DFT results

| Crystal | Space group | Case | Functional | Remark | Result |
|---|---|---|---|---|---|
| HCN/Cu(111), clean surface | - | not dissociated, surface concentration 1.14E14 cm-2 | r2SCAN+rVV10 | - | d_min(N_ads-Cu_surf) 1.96 angstrom; d_min(C_ads-Cu_surf) 2.10 angstrom; largest change in carbon-nitrogen bond length on adsorption 0.124 angstrom; largest change in carbon-hydrogen bond length on adsorption 0.028 angstrom |
| gas-phase reaction In(iBu)3 → InH(iBu)2 + Me2C=CH2 | - | - | PBE0-D3(BJ) | not checked against measurements | ΔH‡ (298 K), one step 120.2 kJ mol⁻¹; Δ‡S (one step, 298 K, 1 bar) -19 J/(mol K) |
| elementary step CH3NCH* + O* → CH3NC* + OH* on Ru(0001) | - | - | harmonic transition-state theory on r2SCAN+rVV10//rev-vdW-DF2 | the same calculation in rev-vdW-DF2 missed its lab check on barriers | base-10 logarithm of the per-site forward rate constant in s⁻¹ at 200 °C and unit coverages -5.7; base-10 logarithm of the per-site forward rate constant in s⁻¹ at 300 °C and unit coverages -2.2; base-10 logarithm of the per-site forward rate constant in s⁻¹ at 400 °C and unit coverages 0.3; 300 °C reverse rate constant per site at unit coverages, log10(k/s⁻¹) 3.3 |
| SiGe (F-43m) with a substitutional bismuth concentration of 1.5×10²¹ cm⁻³ (6.25% of the germanium sublattice) | - | ordered alloy, periodically repeated neutral dopants, lattice constants fixed at the undoped r2SCAN values, no SOC | TASK on r2SCAN geometries | not checked against measurements; the sampled k-points may miss some valleys | EF − EC (undoped host with the same number of electrons in jellium) 0.376 eV |
| wurtzite AlN(0001) slab between two WSi2(110) contacts held at equal potential | - | 8 cation planes thick, tetragonal WSi2 strained to fit the film, abrupt single-domain model | r2SCAN+rVV10 | the same calculation in HSE06 missed its lab check; an electrode reconstructed | electron barrier height for polarization directed away from the interface 2.69 eV; electron injection barrier at the electrode to which the polarization points 3.01 eV; hole injection barrier at the electrode from which the polarization points away 2.25 eV; hole barrier Φh at the interface with positive bound polarization charge 1.93 eV |
| alpha-Al2O3 | R-3c | C on O's site next to interstitial Cu, charge -1, C1 symmetry, local vibrational mode: the 2nd highest of 2 | r²SCAN | - | mode kinetic energy fraction on the defect C 0.76; normalized kinetic energy distribution (KED) weight in the mode for a neighboring Al atom 1.91 Å away from the defect's C 0.06; polar angle θ of the displacement relative to c (defect C) 80 ° |
| P63mc ZnO containing 1.2×10²¹ cm⁻³ of Zr_Zn substitutional defects (2.78% of Zn sites) | - | periodic dopants in charge state q = 0, undoped lattice parameters from r2SCAN, w/o SOC | r²SCAN | the same calculation in HSE06 missed its lab check | optical band gap widening of the undoped host with the same number of electrons in the rigid-band model 1.891 eV; Drude effective mass of the dopant-free host with as many conduction electrons, modelled with rigid bands 0.566 mₑ; unscreened ħω_p (undoped host, rigid bands, same electron concentration) 2.39 eV |
| [MnF3(H2O)3] species in an aqueous medium | - | spin quintet, in an octahedral ligand field | B3LYP-D4/C-PCM with no outer waters | - | minimum bond length r_min(Mn–F) 1.825 angstrom; Mn–F bond length (max) 1.838 angstrom; r_min(Mn–O_water) 2.062 angstrom; longest Mn–OH2 bond length 2.286 angstrom |
| B2 LiHg | - | r2SCAN-relaxed structure | r²SCAN | - | ρ₀λ product (constant mean free path approximation) 9.14 ×10⁻¹⁶ Ω m² |
| perovskite SrTiO3 (1 V_Sr + 2 H_i, 4-f.u. supercell) | - | lowest-energy configuration found, zero stress, space group Cm, pseudocubic axes with a ≤ b ≤ c | PBEsol on r2SCAN+rVV10 geometries | this method missed its lab check | ε∞ along a 5.89; ε∞ along b 5.44; optical dielectric constant along the c axis 4.99 |
| Si–Si bond cleavage by water in the Si cluster model SiH(SiH3)F-SiH3 in the aqueous phase | - | model with 3 extra explicit waters, reacting associatively in pure water | r2SCAN-D4/SMD//B3LYP-D4 | this method missed its lab check | Gibbs free energy barrier at 25 °C (largest rise from the reactants or any preceding minimum) 82.9 kJ mol⁻¹; decadic logarithm of the Eyring–Polanyi rate per bond in s⁻¹ at 25 °C in neat water -1.7 |
| reduced-density amorphous InGaZnO4 (ρ = 5.24 g cm⁻³) | - | O atom (neighbours Ga at 1.83 Å (which has 4 O), Ga at 1.89 Å (4 O), Zn at 1.94 Å (4 O)), melt-quench model no. 4, without defects | LAK ΔSCF on r2SCAN geometries | not checked against measurements; a learned potential made the glass | XPS chemical shift ΔEb of the O 1s level relative to its mean in the defect-free film 0.09 eV |
| gas-phase oxidative addition Rh(C2H4)2(acac) + H2O → RhH(C2H4)2(acac)(OH) | - | acac: acetylacetonate | PBE0-D3(BJ)//ωB97X-D3(BJ) | the same calculation in ωB97M-V missed its lab check on transition metals' reaction enthalpies | molar reaction enthalpy ΔrH at T = 298 K 117.6 kJ mol⁻¹ |
| CHCOH adsorbed on the Ni (111) facet | - | - | r2SCAN+rVV10//rev-vdW-DF2 | the same calculation in rev-vdW-DF2 missed its lab check on binding energies | ΔG of adsorption at 200 °C and a pressure of 10 Pa, harmonic adsorbate model -2.09 eV; ΔG of adsorption at 300 °C and a pressure of 10 Pa, harmonic adsorbate model -1.82 eV; ΔG of adsorption at 400 °C and a pressure of 10 Pa, harmonic adsorbate model -1.54 eV |
| amorphous indium gallium zinc oxide with an atomic ratio of In:Ga:Zn = 2:1:1 | - | In atom (bonded to 6 O at 2.12 to 2.24 Å), melt-quench model no. 1, without defects | LAK on r2SCAN geometries | such values missed their lab check, which had only other elements; a learned potential made the glass | C_Q (e²qQ/h) of ¹¹⁵In 120 MHz |
| atomic H adsorbed on bare anatase TiO2(101) | - | adsorbate density 0.86 nm^-2 | r2SCAN+rVV10 | a self-trapped state could be lower; the gap nearly closes, so it's sensitive to the cell and method | non-local van der Waals contribution to the adsorption energy -0.04 eV; change in vibrational zero-point energy (ZPE) due to adsorption 0.30 eV; harmonic wavenumber of the highest-frequency adsorbate mode 3654 cm⁻¹ |
| Ti-substituted hexagonal MoSi2(10-11) (one Mo site, 1.2 Å below the Si-terminated surface) | - | - | BEEF-vdW on rescaled rev-vdW-DF2 geometries | the same calculation in rev-vdW-DF2 missed its lab check on pure metals | substitution energy E_sub (Ti on the Mo site, elemental solid reference states) -0.16 eV; energy of the impurity at this site relative to the same kind of site 4.6 Å deep (negative means more stable here) 0.09 eV |
| the gas-phase dissociation SiF3(NMe2) → SiF2(NMe2) + F | - | - | B2GP-PLYP-D3(BJ)//ωB97X-D3(BJ) | not checked against measurements | BDE at 0 K 6.91 eV |
| F in place of one Ti atom 2.8 Å below the Si/Ti-terminated C54-TiSi2(131) surface | - | axes a < b < c, F relaxes off the site | r2SCAN+rVV10 on rescaled rev-vdW-DF2 geometries | the same calculation in rev-vdW-DF2 missed its lab check on pure metals; a host atom moved far off its site; reference state: a host atom moved far off its site | energy of the impurity at this site relative to the same kind of site 4.6 Å deep (negative means more stable here) -0.31 eV |
| alpha-quartz SiO2 | P3221 | Mg on Si's site, net spin 0 μB at charge 0 and 1 μB at charge -1 | r²SCAN | it has rearranged away from the named sites; the spin is unsure; a lower electronic state was found; such energies were too low in their lab check | vertical transition energy for radiative electron capture, initial charge state 0 0.23 eV; vertical excitation energy from the defect level to the CBM, initial charge state -1 6.43 eV; vertical optical emission energy, defect to valence band, charge -1 before capture 0.18 eV; vertical valence-band-to-defect transition energy, initial charge 0 6.38 eV |
| aqueous conversion of [Ni(C6H5O7)(OH)(H2O)2]²⁻ (octahedral, triplet, ligand bound by 1 alcohol OH and 2 carboxyl O, protonated at coordinated alcohol O) to [Ni(C6H5O7)(OH)(H2O)3]²⁻ (octahedral, triplet, ligand bound by 1 alcohol OH and 1 carboxyl O, protonated at coordinated alcohol O) | - | balanced by liquid water; ligand, in any protonation state: citrate | ωB97M-V/SMD//B3LYP-D4 with no outer waters | not checked against measurements | standard Gibbs free energy change at 25 °C 35.1 kJ mol⁻¹ |
| Hf1 O4 Si1 | I4_1/amd, no. 141 | oxygen vacancy (V_O), charge -3, spin 1/2, about Cs symmetry, nucleus: O with 1 Si at 1.62 Å and 2 Hf at 2.16 to 2.17 Å, 3.69 Å from the atom with the most spin, mean of 2 alike | HSE06 | the state is in doubt | ¹⁷O principal hyperfine coupling constant (smallest in magnitude) -15.3 MHz; ¹⁷O HFC principal value Aii (second largest in magnitude) -15.6 MHz; largest-magnitude principal value of the ¹⁷O hyperfine tensor -23.1 MHz; core-polarization contribution to the ¹⁷O isotropic hyperfine coupling constant 1.49 MHz |
| bixbyite In2O3 | Ia-3 | Cu on In's site, in its lowest form at each charge | DD-r2SCAN | its two charges lie on unlike sites or axes; not checked against measurements | ε(−/0) − Ev 2.22 eV; dε(0/-1)/dP, referenced to the VBM 36 meV/GPa; pressure dependence of the (0/-1) level depth below EC, d(EC − ET)/dP -1 meV/GPa |
| freestanding (-101)-oriented monoclinic ZrO2 (P21/c) thin film with a thickness of 3 cation layers | - | clean slab | HSE06 on r2SCAN+rVV10 geometries | not checked against measurements; the film left that phase as it relaxed, and what it became depends on the search | slab energy in excess of the bulk crystal divided by the total area of both surfaces 1.173 J/m^2; relative energy ΔE referenced to monoclinic P21/c bulk 863.7 meV per cation; absolute value of the vacuum-level discontinuity across the film 0.00 eV |
| reaction Ni(CH2CHCH)* → Ni* + CH2CHCH* on Al/Ni-terminated NiAl(110) precovered with 6.4 Al(CH3) per nm² | - | slab cell with a surface area of 0.94 nm² | r2SCAN+rVV10//rev-vdW-DF2 | this method puts whole depositions too far uphill; the layer rearranges into a higher form than its reference, and a lower one may exist; an adsorbed state may be short-lived | ΔE_rxn (species adsorbed separately) -0.48 eV |
| one Ti adatom on a bare (001)-oriented surface of the tetragonal W2N polymorph with the β-Mo2N crystal structure | - | no chemical reaction with the support | PBEsol | the same calculation in r2SCAN+rVV10 missed its lab check; the surface is metastable, as it has a lower form | Eb = E_slab + E_atom − E_slab+atom 5.48 eV |
| reaction Ti(N(CH3)2)3Cp(g) + 2 [AlCl3]2(g) + 13/2 H2(g) → Al3Ti(s) + AlHCl2(g) + 3 CH3NCH2(g) + 5/2 C2H4(g) + 10 HCl(g) | - | - | optB88-vdW//rev-vdW-DF2 | this method missed its lab check, putting depositions too far uphill | electronic energy change of the reaction, ΔE 18.09 eV; ΔrG at 200 °C, pi = 1 bar for every gas 12.29 eV; ΔrG at 300 °C, pi = 1 bar for every gas 11.14 eV; ΔrG at 400 °C, pi = 1 bar for every gas 10.01 eV |
| Pca2_1 HfO2 (100) slab in vacuum (12 cation layers) | - | bulk polarization along c, pristine surfaces | r2SCAN+rVV10 | not checked against measurements | cation-plane spacing d(1–2), numbered from the outermost plane, mean of top and bottom 2.647 angstrom; cation-plane spacing d(2–3), numbered from the outermost plane, mean of top and bottom 2.632 angstrom; cation-plane spacing d(3–4), numbered from the outermost plane, mean of top and bottom 2.620 angstrom; cation-plane spacing d(4–5), numbered from the outermost plane, mean of top and bottom 2.616 angstrom; cation-plane spacing d(5–6), numbered from the outermost plane, mean of top and bottom 2.615 angstrom; cation-plane spacing d(6–7), numbered from the outermost plane, mean of top and bottom 2.615 angstrom |
| aqueous-phase conversion of [V(H2O)6]³⁺ to [VF(H2O)5]²⁺ by coordination of F⁻ and loss of H2O | - | - | LC-ωPBE-D3(BJ)/SMD//B3LYP-D4 with no outer waters | the same calculation in ωB97M-V/SMD missed its lab check; the method's mean absolute error on like measurements is 8.8 log units | base-10 logarithm of the binding constant K at 25 °C 25.3 |
| first transition state in the aqueous cleavage of the Si-C bond of Si(OH)3-CH=CH2 (a cluster model of a low-k film, as made or after a plasma) by HF | - | 3 further explicit waters, etchant at 1 mol/L, associative path; at this point: Si-F forms and H transfer | ωB97M-V/SMD//B3LYP-D4 | - | Wiberg bond index of the Si–C bond to the leaving group 0.75; charge of the central Si in Knizia's intrinsic atomic orbital scheme 1.81 e; IAO charge q(C) of the leaving atom -0.60 e; Wiberg bond order of the Si–F bond being formed 0.22 |
| gas-phase dissociative ionization e⁻ + 2-C4F8 → CF3CFCF⁺ (rearranged) + CF3 + 2 e⁻ | - | parent molecule: (E)-octafluoro-2-butene | r2SCAN-D4//ωB97X-D3(BJ) | - | thermodynamic threshold energy at 0 K 11.37 eV |
| Ge1 Ni1 | Pnma, no. 62 | slip along [010] on the (001) plane, slip between adjacent atomic layers 1.00 Å apart, cell setting with b < a < c | LDA on r2SCAN geometries | not checked against measurements | γ_usf with in-plane atomic positions held fixed and relaxation along the plane normal 1637 mJ/m² |